- Ir₂CoGe₄ [#12]: SevenNet-l3i5 (machine-learned potential) (remark: without LO-TO splitting) top zone-centre optical mode 286 cm^-1
- Cu5Al2 [R-3m]: MACE-MPA-0 (machine-learned potential) (remark: without LO-TO splitting) top zone-centre optical mode 298 cm^-1
- SrCuNiP₂ [#119]: SevenNet-l3i5 (machine-learned potential) (remark: without LO-TO splitting) top zone-centre optical mode 264 cm^-1
- SrAu₅Zn [#119]: PET-MAD-S 1.6 (machine-learned potential) (remark: without LO-TO splitting) top zone-centre optical mode 171 cm^-1
- Zr2Rh2In [P4/mbm]: PET-OMat-S (machine-learned potential) (remark: without LO-TO splitting) top zone-centre optical mode 214 cm^-1
- CaAlSi [#109]: DFT-r2SCAN (remark: without LO-TO splitting) top zone-centre optical mode 433 cm^-1
- La3ZnIn2 [P4/mmm]: DFT-PBEsol (remark: without LO-TO splitting) top zone-centre optical mode 119 cm^-1
- Ir₂Si [#225]: PET-OMAD-S (machine-learned potential) (remark: without LO-TO splitting) top zone-centre optical mode 383 cm^-1
- Cs₂ScCoBr₆ [#164]: DFT-PBEsol (remark: without LO-TO splitting) top zone-centre optical mode 241 cm^-1
- Rh₄Co₅ [#139]: MACE-MPA-0 (machine-learned potential) (remark: without LO-TO splitting) top zone-centre optical mode 226 cm^-1
- SrMgCu₂Ga₂ [#164]: PET-MAD-S 1.6 (machine-learned potential) (remark: without LO-TO splitting) top zone-centre optical mode 267 cm^-1
- Cs₂BeO₂ [#12]: MACE-MPA-0 (machine-learned potential) (remark: without LO-TO splitting) top zone-centre optical mode 1063 cm^-1
- V₃W₃N₄ [#99]: PET-MAD-S 1.6 (machine-learned potential) (remark: without LO-TO splitting) top zone-centre optical mode 645 cm^-1
- BaPt₂Ga₂ [#129]: DFT-PBEsol (remark: without LO-TO splitting) top zone-centre optical mode 196 cm^-1
- LiCrSe₂ [#166]: SevenNet-l3i5 (machine-learned potential) (remark: without LO-TO splitting) top zone-centre optical mode 268 cm^-1
- Mn₃Co [#139]: MACE-MPA-0 (machine-learned potential) (remark: without LO-TO splitting) top zone-centre optical mode 195 cm^-1